Calculated properties

Ti4CoCu3 (No. 107) by PBEsol (remark: without LO-TO splitting) -> highest zone-center phonon 298 cm-1
ordered In0.5Ga0.5Te, zinc-on-indium substitution in a sheet, 1 in 9 by vdW-DF-cx (remark: doubtful) -> work function 5.13 eV